Computed values

Q: What does ωB97M-V//ωB97X-D3(BJ) give for the gas-phase protolysis WH2Cp2 + HN(CH3)2 → WH(N(CH3)2)Cp2 + H2?
A: The Eckart tunneling factor at the highest transition state (100 °C) is 1.3, the Eckart tunneling factor at the highest transition state (200 °C) is 1.2, the Eckart tunneling factor at the highest transition state (300 °C) is 1.1 and the Eckart tunneling factor at the highest transition state (400 °C) is 1.1.

Task: estimate the ωB97M-V//ωB97X-D3(BJ) result for the gas-phase reaction Ga(C2H5)3 + CH3SH → Ga(C2H5)2(CH3S) + C2H6.
Answer: Eckart tunneling factor at the highest transition state (100 °C) 2.9, Eckart tunneling factor at the highest transition state (200 °C) 1.9, Eckart tunneling factor at the highest transition state (300 °C) 1.5 and Eckart tunneling factor at the highest transition state (400 °C) 1.4

Task: estimate the ωB97M-V//ωB97X-D3(BJ) result for the gas-phase abstraction Sc(acac)3 + CH3 → Sc(CH3C(O)CHC(CH2)O)(acac)2 + CH4 (acac: acetylacetonate).
Answer: Eckart tunneling factor at the highest transition state (100 °C) 7.7, Eckart tunneling factor at the highest transition state (200 °C) 3.3, Eckart tunneling factor at the highest transition state (300 °C) 2.2 and Eckart tunneling factor at the highest transition state (400 °C) 1.8

Task: estimate the ωB97M-V//ωB97X-D3(BJ) result for the gas-phase reaction MoCl3F3 + HCl → MoCl4F2 + HF.
Answer: Eckart tunneling factor at the highest transition state (100 °C) 1.2, Eckart tunneling factor at the highest transition state (200 °C) 1.1, Eckart tunneling factor at the highest transition state (300 °C) 1.1 and Eckart tunneling factor at the highest transition state (400 °C) 1.1

Task: estimate the ωB97M-V//ωB97X-D3(BJ) result for the bimolecular gas-phase exchange ZrCl4 + SiF4 → ZrCl3F + SiClF3.
Answer: Eckart tunneling factor at the highest transition state (100 °C) 1, Eckart tunneling factor at the highest transition state (200 °C) 1, Eckart tunneling factor at the highest transition state (300 °C) 1 and Eckart tunneling factor at the highest transition state (400 °C) 1

Q: What does ωB97M-V//ωB97X-D3(BJ) give for the bimolecular gas-phase exchange IrH3F3 + AlH3 → IrH4F2 + AlH2F?
A: The Eckart tunneling factor at the highest transition state (100 °C) is 1, the Eckart tunneling factor at the highest transition state (200 °C) is 1, the Eckart tunneling factor at the highest transition state (300 °C) is 1 and the Eckart tunneling factor at the highest transition state (400 °C) is 1.

Q: What does ωB97M-V//ωB97X-D3(BJ) give for the gas-phase ligand exchange Ir(acac)(cod) + AlCl3 → Ir(cod)Cl + Al(acac)Cl2 (acac: acetylacetonate, cod: 1,5-cyclooctadiene)?
A: The Eckart tunneling factor at the highest transition state (100 °C) is 1, the Eckart tunneling factor at the highest transition state (200 °C) is 1, the Eckart tunneling factor at the highest transition state (300 °C) is 1 and the Eckart tunneling factor at the highest transition state (400 °C) is 1.

Q: What does ωB97M-V//ωB97X-D3(BJ) give for the gas-phase ligand exchange Mo((CH3)3CN)2(N(CH3)2)2 + SiH2Cl2 → Mo((CH3)3CN)2(N(CH3)2)Cl + SiH2ClN(CH3)2?
A: The Eckart tunneling factor at the highest transition state (100 °C) is 1, the Eckart tunneling factor at the highest transition state (200 °C) is 1, the Eckart tunneling factor at the highest transition state (300 °C) is 1 and the Eckart tunneling factor at the highest transition state (400 °C) is 1.

Task: estimate the ωB97M-V//ωB97X-D3(BJ) result for the gas-phase abstraction MoH2Cp2 + F → MoHCp2 + HF.
Answer: Eckart tunneling factor at the highest transition state (100 °C) 1, Eckart tunneling factor at the highest transition state (200 °C) 1, Eckart tunneling factor at the highest transition state (300 °C) 1 and Eckart tunneling factor at the highest transition state (400 °C) 1

Task: estimate the ωB97M-V//ωB97X-D3(BJ) result for the gas-phase protolysis Hf(CH3O)4 + PH3 → Hf(CH3O)3(PH2) + CH3OH.
Answer: Eckart tunneling factor at the highest transition state (100 °C) 1, Eckart tunneling factor at the highest transition state (200 °C) 1, Eckart tunneling factor at the highest transition state (300 °C) 1 and Eckart tunneling factor at the highest transition state (400 °C) 1

Task: estimate the ωB97M-V//ωB97X-D3(BJ) result for the gas-phase reaction SiH2Cl2 + HBr → SiH2BrCl + HCl.
Answer: Eckart tunneling factor at the highest transition state (100 °C) 1, Eckart tunneling factor at the highest transition state (200 °C) 1, Eckart tunneling factor at the highest transition state (300 °C) 1 and Eckart tunneling factor at the highest transition state (400 °C) 1

Q: What does ωB97M-V//ωB97X-D3(BJ) give for the Ta(CH3O)4(HCHO) + OH abstraction channel of the gas-phase O + Ta(CH3O)5 reaction?
A: The Eckart tunneling factor at the highest transition state (100 °C) is 1, the Eckart tunneling factor at the highest transition state (200 °C) is 1, the Eckart tunneling factor at the highest transition state (300 °C) is 1 and the Eckart tunneling factor at the highest transition state (400 °C) is 1.

Task: estimate the ωB97M-V//ωB97X-D3(BJ) result for gas-phase H2S activation by RhCl3 through oxidative addition to yield RhH(SH)Cl3.
Answer: Eckart tunneling factor at the highest transition state (100 °C, triplet path) 1.5, Eckart tunneling factor at the highest transition state (200 °C, triplet path) 1.3, Eckart tunneling factor at the highest transition state (300 °C, triplet path) 1.2 and Eckart tunneling factor at the highest transition state (400 °C, triplet path) 1.1

Task: estimate the ωB97M-V//ωB97X-D3(BJ) result for the gas-phase protonolysis Al(CH3CH(CH3)O)(CH3)I + HI → Al(CH3CH(CH3)O)I2 + CH4.
Answer: Eckart tunneling factor at the highest transition state (100 °C) 1.5, Eckart tunneling factor at the highest transition state (200 °C) 1.3, Eckart tunneling factor at the highest transition state (300 °C) 1.2 and Eckart tunneling factor at the highest transition state (400 °C) 1.1

Q: What does ωB97M-V//ωB97X-D3(BJ) give for the gas-phase ligand exchange Cu(dmap)2 + Al(CH3)2Cl → Cu(dmap)Cl + Al(dmap)(CH3)2 (dmap: 1-dimethylamino-2-propoxide)?
A: The Eckart tunneling factor at the highest transition state (100 °C) is 1, the Eckart tunneling factor at the highest transition state (200 °C) is 1, the Eckart tunneling factor at the highest transition state (300 °C) is 1 and the Eckart tunneling factor at the highest transition state (400 °C) is 1.

Task: estimate the ωB97M-V//ωB97X-D3(BJ) result for the gas-phase reaction Al(CH3)3 + PH3 → Al(CH3)2(PH2) + CH4.
Answer: Eckart tunneling factor at the highest transition state (100 °C) 3.5, Eckart tunneling factor at the highest transition state (200 °C) 2, Eckart tunneling factor at the highest transition state (300 °C) 1.6 and Eckart tunneling factor at the highest transition state (400 °C) 1.4

Task: estimate the ωB97M-V//ωB97X-D3(BJ) result for the gas-phase addition MoO2Br2 + HBr → MoO(OH)Br3.
Answer: Eckart tunneling factor at the highest transition state (100 °C) 2, Eckart tunneling factor at the highest transition state (200 °C) 1.5, Eckart tunneling factor at the highest transition state (300 °C) 1.3 and Eckart tunneling factor at the highest transition state (400 °C) 1.2

Q: What does ωB97M-V//ωB97X-D3(BJ) give for the gas-phase abstraction Mo((CH3)3CN)2Cl2 + CH3 → Mo(CH3C(CH2)(CH3)N)((CH3)3CN)Cl2 + CH4?
A: The Eckart tunneling factor at the highest transition state (100 °C) is 14, the Eckart tunneling factor at the highest transition state (200 °C) is 4.5, the Eckart tunneling factor at the highest transition state (300 °C) is 2.7 and the Eckart tunneling factor at the highest transition state (400 °C) is 2.

Q: What does ωB97M-V//ωB97X-D3(BJ) give for the gas-phase abstraction Ti(N(CH3)2)2Cl2 + OH → Ti(CH3NCH2)(N(CH3)2)Cl2 + H2O?
A: The Eckart tunneling factor at the highest transition state (100 °C) is 1, the Eckart tunneling factor at the highest transition state (200 °C) is 1, the Eckart tunneling factor at the highest transition state (300 °C) is 1 and the Eckart tunneling factor at the highest transition state (400 °C) is 1.

Task: estimate the ωB97M-V//ωB97X-D3(BJ) result for VOCl3 + Si2Cl6 → VO(SiCl3)Cl2 + SiCl4 (silylation, gas phase).
Answer: Eckart tunneling factor at the highest transition state (100 °C) 1, Eckart tunneling factor at the highest transition state (200 °C) 1, Eckart tunneling factor at the highest transition state (300 °C) 1 and Eckart tunneling factor at the highest transition state (400 °C) 1

Q: What does ωB97M-V//ωB97X-D3(BJ) give for the homogeneous gas reaction SiH2Cl2 + GeH2 → GeH3SiHCl2 (bond insertion)?
A: The Eckart tunneling factor at the highest transition state (100 °C) is 1, the Eckart tunneling factor at the highest transition state (200 °C) is 1, the Eckart tunneling factor at the highest transition state (300 °C) is 1 and the Eckart tunneling factor at the highest transition state (400 °C) is 1.